First-principles data

Compound & Symmetry & Case & Theory & Remark & Apparent carrier density from the size of the mean Hall coefficient at 295 K [×10²² cm⁻³] & Hall mobility at 295 K per nm of mean free path [cm²/(V s)] \\
\hline
fcc Cu & - & r2SCAN lattice parameters and atomic positions & LAK + Boltzmann transport with a constant mean free path & the same calculation in r2SCAN missed its lab check & 17.8 & 0.532 \\
LiPtAl2 & Fm-3m & r2SCAN structure & LAK + Boltzmann transport with a constant mean free path & the same calculation in r2SCAN missed its lab check & 2.66 & 2.18 \\
orthorhombic B1 Ir1 Pd1 & Fdd2 & at the r2SCAN equilibrium geometry, lattice constants ordered c < a < b & PBEsol + Boltzmann transport with a constant mean free path & the same calculation in r2SCAN missed its lab check & 4.26 & 0.886 \\
tetragonal Hf3 Sb1 & I-4 & r2SCAN lattice parameters and atomic positions & PBEsol + Boltzmann transport with a constant mean free path & the same calculation in r2SCAN missed its lab check; so anisotropic that a polycrystal's value can lie far from the mean & 1.52 & 0.921 \\
orthorhombic Ge1 Ni2 P1 & Pbcm & DFT structure at the r2SCAN level, a axis longest and c shortest & r2SCAN + SOC + Boltzmann transport with a constant mean free path & the same calculation in r2SCAN missed its lab check & 35.6 & 0.168 \\
cementite-type Pd₃P & - & at the r2SCAN equilibrium geometry, lattice constants ordered c < a < b & LAK + Boltzmann transport with a constant mean free path & the same calculation in r2SCAN missed its lab check & 7.41 & 0.473 \\
Rh5Ga2As & Pbam & r2SCAN structure, axes c < a < b & HSE06 + Boltzmann transport with a constant mean free path & the same calculation in r2SCAN missed its lab check & 6.10 & 0.545 \\
tetragonal Be2 Nb3 & P4/mbm & r2SCAN lattice parameters and atomic positions & r2SCAN + SOC + Boltzmann transport with a constant mean free path & the same calculation in r2SCAN missed its lab check & 2.84 & 2.32 \\